hydroxylated α-Al₂O₃(0001) surface with 15.3 bridging OH groups per nm², band of the symmetric Hf-O stretch of OH bonded to Hf (mixed with the bend of OH bonded to Hf; antisymmetric Al-O stretch of OH bonded to two Al; one mode per cell) at the reacting site after the step O-H* + O-Hf(OH)3* → (O)2Hf(OH)2* + H2O (earlier: HfCl4 binds at O-H and loses Cl as HCl, then H2O replaces the grafted group's Cl with OH, releasing HCl (three times)), 1.4 nm² cell; r²SCAN+rVV10 (remark: the product may have lower forms; less sure, as it couples to atoms that were held); share of the named motion in the band: 44 %
α-cristobalite SiO₂(101) surface with 4.9 single silanol groups per nm², band of the antisymmetric N-C stretch of CH3 bonded to N (mixed with the rock of CH3 bonded to N; 3 modes per cell) at the reacting site after the step Hf-O-H* + Zr(NMe2)4 → Hf-O-Zr(NMe2)3* + HNMe2 (earlier: HfCl4 binds at O-H and loses Cl as HCl, then H2O replaces the grafted group's Cl with OH, releasing HCl (three times)), 1.6 nm² cell; r²SCAN+rVV10 (remark: the product may have lower forms); mean length of the stretching bonds: 1.451 Å; Cartesian force constant between the bond's two atoms (along the bond): 20.1 eV/Å²; share of the named motion in the band: 77 %